First-principles data

Calculations on SnCuPdPt [I-4m2] with r2SCAN yield an in-plane ρ0 × λ (⊥ c) of 14.34 10⁻¹⁶ Ω m² and a ρ0λ along c of 7.276 10⁻¹⁶ Ω m².
With r2SCAN, we obtain for PtNb [P4/nmm] an in-plane ρ0 × λ (⊥ c) of 7.978 10⁻¹⁶ Ω m² and a ρ0λ along c of 14.15 10⁻¹⁶ Ω m².
With PBEsol, we obtain for CuO [P42/mmc] an in-plane ρ0 × λ (⊥ c) of 15.91 10⁻¹⁶ Ω m² and a ρ0λ along c of 8.045 10⁻¹⁶ Ω m².
Calculations on Pt3Mo [I4/mmm] with PBEsol yield an in-plane ρ0 × λ (⊥ c) of 7.427 10⁻¹⁶ Ω m² and a ρ0λ along c of 13.98 10⁻¹⁶ Ω m².
Calculations on CsCl-type AlRu (under uniaxial strain of -4.5% in the [111] direction) with r2SCAN-L yield an in-plane ρ0 × λ (⊥ c) of 5.604 10⁻¹⁶ Ω m², a ρ0λ along c of 5.596 10⁻¹⁶ Ω m², a total energy per atom referenced to zero strain of 32.41 meV/atom and a uniaxial stress σ (positive in tension) of -18.18 GPa.
With PBEsol, we obtain for ordered YTe0.5S0.5 [R-3m] an in-plane ρ0 × λ (⊥ c) of 30.48 10⁻¹⁶ Ω m², a Poisson's ratio (Voigt–Reuss–Hill average) of 0.291, a longitudinal wave speed cL in a polycrystal of 4.809 km s⁻¹, a speed of sound (shear waves, polycrystal) of 2.612 km s⁻¹ and a Debye temperature from elastic constants of 300.5 K.
With optB86b-vdW, we obtain for bcc Ta ((111) in-plane biaxial strain of -1%) an in-plane ρ0 × λ (⊥ c) of 4.169 10⁻¹⁶ Ω m², a ρ0λ along c of 4.093 10⁻¹⁶ Ω m², a total energy per atom referenced to zero strain of 3.211 meV/atom and a ⟨σ∥⟩ (tension positive) of -2.926 GPa.
Calculations on La2PSe [P4/mmm] with r2SCAN yield an in-plane ρ0 × λ (⊥ c) of 20.13 10⁻¹⁶ Ω m² and a ρ0λ along c of 20.73 10⁻¹⁶ Ω m².
Calculations on PtCoHf2Ge2 [P3m1] with PBEsol yield an in-plane ρ0 × λ (⊥ c) of 19.78 10⁻¹⁶ Ω m², a ρ0λ along c of 52.23 10⁻¹⁶ Ω m², a Poisson's ratio (Voigt–Reuss–Hill average) of 0.323, a longitudinal wave speed cL in a polycrystal of 4.470 km s⁻¹, a speed of sound (shear waves, polycrystal) of 2.287 km s⁻¹ and a Debye temperature from elastic constants of 301.3 K.
Calculations on Ni2PtIrGe2 [P4mm] with PBEsol yield an in-plane ρ0 × λ (⊥ c) of 16.63 10⁻¹⁶ Ω m², a ρ0λ along c of 15.16 10⁻¹⁶ Ω m², a Poisson's ratio (Voigt–Reuss–Hill average) of 0.394, a longitudinal wave speed cL in a polycrystal of 4.636 km s⁻¹, a speed of sound (shear waves, polycrystal) of 1.936 km s⁻¹ and a Debye temperature from elastic constants of 276.0 K.
With r2SCAN, we obtain for Mo2Al [P-3m1] an in-plane ρ0 × λ (⊥ c) of 9.029 10⁻¹⁶ Ω m² and a ρ0λ along c of 12.22 10⁻¹⁶ Ω m².
Calculations on ZnNb2Zr2 [I4/mmm] with PBEsol yield an in-plane ρ0 × λ (⊥ c) of 6.937 10⁻¹⁶ Ω m², a ρ0λ along c of 20.81 10⁻¹⁶ Ω m², a Poisson's ratio (Voigt–Reuss–Hill average) of 0.345, a longitudinal wave speed cL in a polycrystal of 4.932 km s⁻¹, a speed of sound (shear waves, polycrystal) of 2.398 km s⁻¹ and a Debye temperature from elastic constants of 302.8 K.
With PBEsol, we obtain for beta-Sn [I41/amd] an in-plane ρ0 × λ (⊥ c) of 7.943 10⁻¹⁶ Ω m² and a ρ0λ along c of 9.402 10⁻¹⁶ Ω m².
Calculations on GaAu [P63/mmc] with r2SCAN yield an in-plane ρ0 × λ (⊥ c) of 9.272 10⁻¹⁶ Ω m² and a ρ0λ along c of 10.35 10⁻¹⁶ Ω m².
With PBEsol, we obtain for ZnLiBa4 [P4/mmm] an in-plane ρ0 × λ (⊥ c) of 19.55 10⁻¹⁶ Ω m², a ρ0λ along c of 60.22 10⁻¹⁶ Ω m², a Poisson's ratio (Voigt–Reuss–Hill average) of 0.196, a longitudinal wave speed cL in a polycrystal of 2.471 km s⁻¹, a speed of sound (shear waves, polycrystal) of 1.520 km s⁻¹ and a Debye temperature from elastic constants of 142.9 K.
Calculations on AgTaSc [P4/nmm] with PBEsol yield an in-plane ρ0 × λ (⊥ c) of 12.81 10⁻¹⁶ Ω m², a ρ0λ along c of 23.02 10⁻¹⁶ Ω m², a Poisson's ratio (Voigt–Reuss–Hill average) of 0.308, a longitudinal wave speed cL in a polycrystal of 4.218 km s⁻¹, a speed of sound (shear waves, polycrystal) of 2.222 km s⁻¹ and a Debye temperature from elastic constants of 278.9 K.
Calculations on Mo2VN3 [R32] with PBEsol yield an in-plane ρ0 × λ (⊥ c) of 7.739 10⁻¹⁶ Ω m², a ρ0λ along c of 5.905 10⁻¹⁶ Ω m², a Poisson's ratio (Voigt–Reuss–Hill average) of 0.246, a longitudinal wave speed cL in a polycrystal of 9.005 km s⁻¹, a speed of sound (shear waves, polycrystal) of 5.227 km s⁻¹ and a Debye temperature from elastic constants of 818.2 K.
Calculations on BaCuGa2 [R-3m] with r2SCAN yield an in-plane ρ0 × λ (⊥ c) of 11.85 10⁻¹⁶ Ω m² and a ρ0λ along c of 19.19 10⁻¹⁶ Ω m².
Calculations on Ga2Ni2ScLa [P-3m1] with PBEsol yield an in-plane ρ0 × λ (⊥ c) of 14.44 10⁻¹⁶ Ω m², a ρ0λ along c of 15.82 10⁻¹⁶ Ω m² and a Poisson's ratio (Voigt–Reuss–Hill average) of 0.408.
With r2SCAN+rVV10, we obtain for YLaS2 [R-3m] an in-plane ρ0 × λ (⊥ c) of 12.69 10⁻¹⁶ Ω m² and a ρ0λ along c of 11.78 10⁻¹⁶ Ω m².
With r2SCAN, we obtain for GaCdPt2 [P4/mmm] an in-plane ρ0 × λ (⊥ c) of 14.38 10⁻¹⁶ Ω m² and a ρ0λ along c of 10.86 10⁻¹⁶ Ω m².
With PBEsol, we obtain for ZnSr2 [I4/mcm] an in-plane ρ0 × λ (⊥ c) of 25.01 10⁻¹⁶ Ω m², a ρ0λ along c of 23.46 10⁻¹⁶ Ω m², a Poisson's ratio (Voigt–Reuss–Hill average) of 0.314, a longitudinal wave speed cL in a polycrystal of 2.954 km s⁻¹, a speed of sound (shear waves, polycrystal) of 1.539 km s⁻¹ and a Debye temperature from elastic constants of 154.4 K.
With r2SCAN, we obtain for Sc2PSe [P4/mmm] (with the lattice vectors of Sc2AsSe) an in-plane ρ0 × λ (⊥ c) of 15.34 10⁻¹⁶ Ω m² and a ρ0λ along c of 15.67 10⁻¹⁶ Ω m².
Calculations on Zn2ScSi [P4/mmm] with r2SCAN yield an in-plane ρ0 × λ (⊥ c) of 12.05 10⁻¹⁶ Ω m² and a ρ0λ along c of 16.65 10⁻¹⁶ Ω m².